Calculated properties

Formula & Case & Functional & Remark & Result \\
\hline
wurtzite GaN with Li on 12.5% of the cation sites and Ta on 12.5% of the cation sites & stress-free, one quasi-random Ga36Li6Ta6N48 cell, single domain & r2SCAN+rVV10 & not checked against measurements & stiffness tensor element c11 280 GPa; stiffness tensor element c12 129 GPa; stiffness tensor element c13 91 GPa; stiffness tensor element c33 228 GPa; stiffness tensor element c44 81 GPa \\
polar orthorhombic Hf₀.₅Zr₀.₅O₂ (space group Pca2_1) with 3.12% of the cations replaced by La and 3.12% by Ta & cell and ions relaxed to zero stress, single Hf₁₅Zr₁₅LaTaO₆₄ SQS cell, single-domain state, 1 along the long axis, 3 along P measured from the fluorite phase & DFT-PBEsol & not checked against measurements & stiffness tensor element c11 357 GPa; stiffness tensor element c22 380 GPa; stiffness tensor element c33 363 GPa; stiffness tensor element c23 129 GPa; stiffness tensor element c13 111 GPa; stiffness tensor element c12 144 GPa \\
polar orthorhombic (Pca21) ZrO2 with Se on 1.56% of the anion sites & stress-free, Zr32O63Se cell, single domain, axis 1 the long one and 3 along the polarization as counted from fluorite & r2SCAN+rVV10 & not checked against measurements & stiffness tensor element c11 363 GPa; stiffness tensor element c22 367 GPa; stiffness tensor element c33 354 GPa; stiffness tensor element c23 123 GPa; stiffness tensor element c13 104 GPa; stiffness tensor element c12 147 GPa \\
polar orthorhombic (Pca21) Hf0.5Zr0.5O2 with Ce on 3.12% of the cation sites & stress-free, one quasi-random Zr16Hf15CeO64 cell, single domain, axis 1 the long one and 3 along the polarization as counted from fluorite & DFT-r2SCAN & not checked against measurements & stiffness tensor element c11 363 GPa; stiffness tensor element c22 398 GPa; stiffness tensor element c33 389 GPa; stiffness tensor element c23 130 GPa; stiffness tensor element c13 107 GPa; stiffness tensor element c12 141 GPa \\